| Crystal | Symmetry | Case | Theory | Remark | Result |
|---|---|---|---|---|---|
| Pd2PtTi | #123 | - | DFT-PBEsol | - | computed band gap 0.00 eV |
| ScSrCsI6 | #149 | - | DFT (LDA) | doubtful: it includes the strain energy of another functional's geometry | enthalpy of formation -1.77 eV per atom |
| Ba4Se3Te | #47 | - | TASK | - | harmonic mean of the directional hole effective masses 0.571 mₑ |
| Ag4Br3I | #121 | - | DFT-PBEsol | - | C33 38.65 GPa; C44 7.21 GPa; Poisson's ratio (Voigt–Reuss–Hill average) 0.439; speed of sound (longitudinal, polycrystalline) 2.751 km/s; aggregate shear-wave velocity VS 0.907 km/s; elastic Debye temperature θD 98.86 K |
| anti-CdI2-type dititanium monoxide | #164 | +3% shear, axes [11-20] and [1-100] | PET-OMat-S (machine-learned potential) | - | lowest q = 0 optical phonon frequency ν_opt (minus sign if imaginary) 144.6 cm⁻¹ |
| Zn2HgCdMg2Te6 | #3 | +2.4% (001) biaxial strain | DFT-HSE06 | - | computed minimum vertical band gap 1.173 eV; energy relative to the unstrained structure 8.344 meV/atom; average in-plane stress (σxx + σyy)/2 (tensile > 0) 1.857 GPa |
| Al2Te2BrI | #1 | - | vdW-DF3-opt1 | - | mean atomic volume 34.7 Å³/atom |
| OsNb11 | #71 | - | DFT-r2SCAN | - | mean atomic volume 17.6 Å³/atom |
| FeVF6 | #148 | -1% (0001) biaxial strain | DFT-PBEsol | - | lowest q = 0 optical phonon frequency ν_opt (minus sign if imaginary) 61.36 cm⁻¹ |
| CuAgBa2Sb2 | #187 | - | DFT-PBEsol | - | density 6.512 g cm⁻³; average nearest-neighbor distance ⟨dNN⟩ 2.984 Å; lattice parameter a 4.682 Å; c lattice constant 9.262 Å; mean distance d_avg of the 3 nearest atoms from the Ag site 2.703 Å |
| Rh2BaO6 | #162 | - | PBEsol+DMFT | - | computed band gap 0.00 eV |
| Pd2CaBaO6 | #38 | - | DFT-HSE06 | - | computed band gap 2.09 eV |
| PbSi7 | #35 | - | GFN1-xTB (tight binding) | - | mean atomic volume 25.4 Å³/atom |
| Cu7Si | #225 | - | WC | - | enthalpy of formation -0.06 eV per atom |
| Hg5CdSe2Te4 | #8 | external pressure of 3 GPa | DFT-r2SCAN | - | first-shell Se bond distance (max.) 2.675 Å; (V − V0)/V0 -5.840 % |
| AgKCsAs | #40 | - | r²SCAN+SOC | - | mean atomic volume 33.8 Å³/atom |